DFT results

MnCoGe (space group P63/mmc, No. 194) | HSEsol | net magnetic moment μ 1.5 μB per atom [expt.: saturation moment per atom 0.9 μB (Ni2In type)]
CrFeGe2 (space group Fm-3m) | MS-PBEl (remark: doubtful) | net magnetic moment μ 0.5 μB per atom
NiPtAuZn (space group P4/mmm, No. 123), superlattice with 1/1 periodicity | r2SCAN | net magnetic moment μ 0.2 μB per atom
Pd2Pt2CoNi (space group P21/m, No. 11), superlattice with 2/2 periodicity | r2SCAN | net magnetic moment μ 0.8 μB per atom
Mn2Ga2Se5, two-dimensional crystal, parallel-stacked bilayer, Se on top of Se | r2SCAN+rVV10 | net magnetic moment μ 1.1 μB per atom
AmOBr (space group P4/nmm) | TM | net magnetic moment μ 2.0 μB per atom
CrFePt6 (space group P4/mmm, No. 123), superlattice with 1/1 periodicity | WC | net magnetic moment μ 0.9 μB per atom
SrCaVO3 (space group P2/c, No. 13), superlattice with 2/2 periodicity | PBEsol (remark: not the ground state) | net magnetic moment μ 0.5 μB per atom
CoNiFeCu (space group Pmn21, No. 31), superlattice with 2/2 periodicity | LDA | net magnetic moment μ 1.2 μB per atom
TiFe2Ga (space group P4/mmm, No. 123) | PBEsol | net magnetic moment μ 0.1 μB per atom
Ca2VO3 (space group P-3m1, No. 164) | PBEsol (remark: not the ground state) | net magnetic moment μ 0.5 μB per atom
Co4Ni4N (space group I4/mmm, No. 139), superlattice with 1/1 periodicity | HSE12s | net magnetic moment μ 1.2 μB per atom
KRbTiCl5 (space group Pmmm, No. 47), superlattice with 1/1 periodicity | PBEsol | net magnetic moment μ 0.1 μB per atom
Mn4Fe2Pb3Ge3 (space group Pmmm), 1 + 1 superlattice | HSE06 | net magnetic moment μ 1.5 μB per atom
MnPtNi6 (space group P4/mmm, No. 123), superlattice with 2/2 periodicity | PBEsol | net magnetic moment μ 0.9 μB per atom
HfFeZn2Ag2 (space group P-4m2, No. 115), superlattice with 2/2 periodicity | AM05 | net magnetic moment μ 0.3 μB per atom